DFT results

Task: estimate the r2SCAN meta-GGA result for CO<sub>2</sub>Sc<sub>3</sub> (Immm, #71).
Answer: phonon-limited resistivity at 300 K along the best direction in r2SCAN 11.27 μΩ cm

Q: What does r2SCAN meta-GGA give for Cl<sub>2</sub>Er<sub>2</sub>N (P-3m1, #164)?
A: The phonon-limited resistivity at 300 K along the best direction in r2SCAN is 35.71 μΩ cm.

Q: What does r2SCAN meta-GGA give for Ag<sub>3</sub>O (P-31m, #162)?
A: The phonon-limited resistivity at 300 K along the best direction in r2SCAN is 42.55 μΩ cm.

Task: estimate the r2SCAN meta-GGA result for CTh<sub>5</sub> (R-3m, #166).
Answer: phonon-limited resistivity at 300 K along the best direction in r2SCAN 34.99 μΩ cm

Q: What does r2SCAN meta-GGA give for Tm4GaS2 (Cmcm)?
A: The phonon-limited resistivity at 300 K along the best direction in r2SCAN is 60.30 μΩ cm.

Task: estimate the r2SCAN meta-GGA result for N<sub>4</sub>Sc<sub>4</sub>Zr (C2/m, #12).
Answer: phonon-limited resistivity at 300 K along the best direction in r2SCAN 14.01 μΩ cm, ratio of the highest to the lowest resistivity by direction in r2SCAN 3.11, phonon-limited resistivity at 77 K by Ziman's formula in r2SCAN 0.80 μΩ cm, rise of the phonon-limited resistivity with temperature at 300 K in r2SCAN 0.492 % per K, Drude lifetime of the electrons at 300 K in r2SCAN 19.5 fs and plasma energy in r2SCAN 3.67 eV

Q: What does r2SCAN meta-GGA give for In<sub>2</sub>LiRu (Fm-3m, #225)?
A: The phonon-limited resistivity at 300 K along the best direction in r2SCAN is 11.45 μΩ cm.

Q: What does r2SCAN meta-GGA give for Al<sub>2</sub>LaPd<sub>2</sub> (P4/nmm, #129)?
A: The phonon-limited resistivity at 300 K along the best direction in r2SCAN is 41.04 μΩ cm.

Task: estimate the r2SCAN meta-GGA result for Rh<sub>4</sub>Si<sub>3</sub>Sr (P2<sub>1</sub>/m, #11).
Answer: phonon-limited resistivity at 300 K along the best direction in r2SCAN 23.22 μΩ cm, ratio of the highest to the lowest resistivity by direction in r2SCAN 3.66, phonon-limited resistivity at 77 K by Ziman's formula in r2SCAN 4.44 μΩ cm, rise of the phonon-limited resistivity with temperature at 300 K in r2SCAN 0.379 % per K, Drude lifetime of the electrons at 300 K in r2SCAN 15.9 fs and plasma energy in r2SCAN 3.07 eV

Q: What does r2SCAN meta-GGA give for AsCoTa<sub>4</sub> (I422, #97)?
A: The phonon-limited resistivity at 300 K along the best direction in r2SCAN is 65.18 μΩ cm.

Task: estimate the r2SCAN meta-GGA result for GaN<sub>3</sub>Ti<sub>4</sub> (P6<sub>3</sub>/mmc, #194).
Answer: phonon-limited resistivity at 300 K along the best direction in r2SCAN 48.98 μΩ cm, ratio of the highest to the lowest resistivity by direction in r2SCAN 1.02, phonon-limited resistivity at 77 K by Ziman's formula in r2SCAN 3.31 μΩ cm, rise of the phonon-limited resistivity with temperature at 300 K in r2SCAN 0.453 % per K, Drude lifetime of the electrons at 300 K in r2SCAN 35.8 fs and plasma energy in r2SCAN 1.66 eV

Task: estimate the r2SCAN meta-GGA result for HfN<sub>5</sub>Zr<sub>5</sub> (C2/m, #12).
Answer: phonon-limited resistivity at 300 K along the best direction in r2SCAN 31.01 μΩ cm

Task: estimate the r2SCAN meta-GGA result for GeHoPt (Pnma, #62).
Answer: phonon-limited resistivity at 300 K along the best direction in r2SCAN 23.86 μΩ cm, ratio of the highest to the lowest resistivity by direction in r2SCAN 1.98, phonon-limited resistivity at 77 K by Ziman's formula in r2SCAN 6.83 μΩ cm, rise of the phonon-limited resistivity with temperature at 300 K in r2SCAN 0.347 % per K, Drude lifetime of the electrons at 300 K in r2SCAN 8.3 fs and plasma energy in r2SCAN 4.15 eV

Q: What does r2SCAN meta-GGA give for Pr2Ni3Si5 (Ibam)?
A: The phonon-limited resistivity at 300 K along the best direction in r2SCAN is 19.76 μΩ cm.

Q: What does r2SCAN meta-GGA give for Tm3PbC (Pm-3m)?
A: The phonon-limited resistivity at 300 K along the best direction in r2SCAN is 30.25 μΩ cm.

Q: What does r2SCAN meta-GGA give for GaN<sub>2</sub>Ti<sub>4</sub> (Cmcm, #63)?
A: The phonon-limited resistivity at 300 K along the best direction in r2SCAN is 19.22 μΩ cm.